DFT results

Formula  Symmetry  Case  Method  Remark  Result
ordered Hf0.5Zr0.5O2  Pc, monoclinic  V_O–Ta_Hf complex, polar orthorhombic phase, Hf and Zr in alternate (001) planes, charge -2, spin 1/2, on the O site with 1 Hf and 2 Zr at a mean 2.11 Å, about C1 symmetry, nucleus: O with 2 Zr at 2.08 to 2.20 Å, 1 Hf at 2.15 Å and 1 Ta at 2.38 Å, 2.38 Å from the atom with the most spin  r2SCAN on HSE06 geometries  -  nuclear quadrupole coupling constant of ¹⁷O -1.39 MHz; Voronoi atomic spin population ρ 0.040 electrons
rutile GeO2  P42/mnm  F on O's site next to N on O's site, charge +1, spin 1/2, about C2v symmetry, nucleus: O with 3 Ge at 1.88 to 1.92 Å, 2.7 Å from the atom with the most spin, mean of 4 alike  r2SCAN on HSE06 geometries  -  nuclear quadrupole coupling constant of ¹⁷O 7.48 MHz; Voronoi atomic spin population ρ 0.013 electrons
HfSiO4  I4_1/amd, tetragonal  Ti_Hf–F_O complex, charge 0, spin 1/2, about Cs symmetry, nucleus: O with 1 Si at 1.63 Å, 1 Ti at 2.11 Å and 1 Hf at 2.25 Å, 2.11 Å from the atom with the most spin, mean of 2 alike  DD-PBE0 on HSE06 geometries  the sign means little, as η is near 1  nuclear quadrupole coupling constant of ¹⁷O -3.14 MHz
cubic Y2O3  -  Zr_Y–Si_Y complex, charge +1, spin 1/2, on the Y site with 6 O at a mean 2.28 Å and the Y site with 6 O at a mean 2.28 Å, about C1 symmetry, nucleus: O with 3 Y at 2.25 to 2.28 Å and 1 Zr at 2.27 Å, 2.27 Å from the atom with the most spin  r2SCAN on HSE06 geometries  this charge is never the stable one  nuclear quadrupole coupling constant of ¹⁷O -1.28 MHz; Voronoi atomic spin population ρ 0.068 electrons
α-quartz SiO2  P3221  interstitial Ir, charge +2, spin 1/2, about C1 symmetry, nucleus: O with 2 Si at 1.63 to 1.66 Å and 1 Ir at 2.47 Å, 2.47 Å from the atom with the most spin  DD-PBE0 on HSE06 geometries  the sign means little, as η is near 1  nuclear quadrupole coupling constant of ¹⁷O 4.66 MHz
ZnO  -  Ir_Zn, charge +2, spin 1/2, about Cs symmetry, nucleus: O with 4 Zn at 1.94 to 1.98 Å, 3.93 Å from the atom with the most spin  PBEsol on HSE06 geometries  sensitive to the k-mesh  nuclear quadrupole coupling constant of ¹⁷O 0.18 MHz; Voronoi atomic spin population ρ 0.011 electrons
monoclinic Ga2O3  -  S_O–Li_Ga complex, charge +1, spin 1/2, on the Ga site with 4 O at a mean 1.84 Å and the O site with 3 Ga at a mean 1.91 Å, about C1 symmetry, nucleus: O with 3 Ga at 1.84 to 1.97 Å, 2.78 Å from the atom with the most spin  r2SCAN on HSE06 geometries  this charge is never the stable one  nuclear quadrupole coupling constant of ¹⁷O 3.92 MHz; Voronoi atomic spin population ρ 0.089 electrons
cubic diamond (C)  -  O_C–Mg_C complex, charge -1, spin 1/2, about Cs symmetry, nucleus: O with 2 C at 1.42 Å and 1 Mg at 1.75 Å, part of the defect, 2.06 Å from the atom with the most spin  r2SCAN on HSE06 geometries  -  nuclear quadrupole coupling constant of ¹⁷O -12.5 MHz; Voronoi atomic spin population ρ 0.087 electrons
monoclinic ZrO2  -  Ga_Zr–F_O complex, charge +1, spin 1/2, on the O site with 3 Zr at a mean 2.09 Å, about C1 symmetry, nucleus: O with 3 Zr at 2.04 to 2.19 Å, 2.8 Å from the atom with the most spin  r2SCAN on HSE06 geometries  a lower, rearranged state exists; the sign means little, as η is near 1  nuclear quadrupole coupling constant of ¹⁷O 0.93 MHz
alpha-Al2O3  R-3c, rhombohedral  Os_Al, charge +1, spin 1, about C1 symmetry, nucleus: O with 3 Al at 1.85 to 2.00 Å and 1 Os at 1.98 Å, 1.98 Å from the atom with the most spin  r2SCAN on HSE06 geometries  not fully relaxed  nuclear quadrupole coupling constant of ¹⁷O -3.60 MHz; Voronoi atomic spin population ρ 0.080 electrons
MgO  -  Zn_Mg, charge +1, spin 1/2, about D2h symmetry, nucleus: O with 1 Zn at 2.07 Å and 5 Mg at 2.11 to 2.16 Å, 2.9 Å from the atom with the most spin, mean of 2 alike  r2SCAN on HSE06 geometries  -  nuclear quadrupole coupling constant of ¹⁷O -3.47 MHz; Voronoi atomic spin population ρ 0.102 electrons
o-HfO2  Pca2_1, orthorhombic  V_O–Si_Hf complex, charge -3, spin 1/2, on the O site with 3 Hf at a mean 2.10 Å, about C1 symmetry, nucleus: O with 3 Hf at 2.06 to 2.11 Å, 2.93 Å from the atom with the most spin  PBEsol on HSE06 geometries  the electron may be partly the host's own; the sign means little, as η is near 1  nuclear quadrupole coupling constant of ¹⁷O 1.48 MHz
antiferrodistortive SrTiO3  -  H_i–Al_Ti complex, charge +1, spin 1/2, about C1 symmetry, nucleus: O with 2 Ti at 1.94 to 1.99 Å and 3 Sr at 2.63 to 2.85 Å, 5.25 Å from the atom with the most spin  r2SCAN on HSE06 geometries  some of the distortion may be the host's own  nuclear quadrupole coupling constant of ¹⁷O -1.10 MHz; Voronoi atomic spin population ρ 0.031 electrons
A-type La2O3  -  O_i–Zr_La complex, charge +2, spin 1/2, about C1 symmetry, nucleus: O with 1 O at 1.33 Å, 1 Zr at 2.33 Å and 3 La at 2.57 to 2.97 Å, part of the defect and with the most spin  PBEsol on HSE06 geometries  the sign means little, as η is near 1  nuclear quadrupole coupling constant of ¹⁷O 12.5 MHz
bixbyite In2O3  Ia-3, cubic  Mo_In–Ga_In complex, charge +2, spin 1/2, on the In site with 6 O at a mean 2.19 Å and the In site with 6 O at a mean 2.19 Å, about C1 symmetry, nucleus: O with 1 Mo at 1.94 Å and 3 In at 2.25 to 2.36 Å, 1.94 Å from the atom with the most spin  r2SCAN on HSE06 geometries  -  nuclear quadrupole coupling constant of ¹⁷O 2.06 MHz; Voronoi atomic spin population ρ 0.048 electrons
zircon-type ZrSiO4  -  La_Zr, charge 0, spin 1/2, about C1 symmetry, nucleus: O with 1 Si at 1.64 Å and 2 Zr at 2.14 to 2.28 Å, 2.72 Å from the atom with the most spin  r2SCAN on HSE06 geometries  the defect's images may have set the spin's place  nuclear quadrupole coupling constant of ¹⁷O 2.97 MHz; Voronoi atomic spin population ρ 0.013 electrons